Computed values

| compound | space group | case | functional | remark | result |
|---|---|---|---|---|---|
| Al$_{3}$PdSc$_{3}$Si$_{2}$ | #189 | - | DFT (PBEsol) | - | formation energy -0.84 eV/atom |
| ordered Rb$_{2}$S$_{0.5}$Se$_{0.5}$ | #123 | +1% biaxial strain in the (001) plane | PET-MAD-S 1.6+D3(BJ) (machine-learned potential) | without LO-TO splitting | highest zone-center phonon frequency 162 cm-1 |
| CsHSn | #40 | - | DFT (PBEsol) | - | formation energy -0.23 eV/atom |
| AlPt$_{2}$Sc$_{3}$ | #71 | - | DFT (PBEsol) | - | volume 18.5 Å³/atom |
| Ba$_{2}$MgSe$_{3}$ | #71 | - | r2SCAN meta-GGA | - | mean electron effective mass 0.42 m_e |
| S$_{4}$Sn$_{3}$Sr | #166 | - | DFT-LDA | - | lowest optical phonon at the zone centre (negative if imaginary) 53.51 cm⁻¹ |
| Ba$_{6}$MoO$_{12}$W | #148 | - | PBEsol+U | - | energy of mixing from Ba3MoO6 and Ba3WO6 in the R-3 structure 0.428 meV/atom |
| GaIn$_{3}$P$_{2}$Sb$_{2}$ | #160 | +2.4% biaxial strain in the (0001) plane | SG4 | - | volume 29.1 Å³/atom |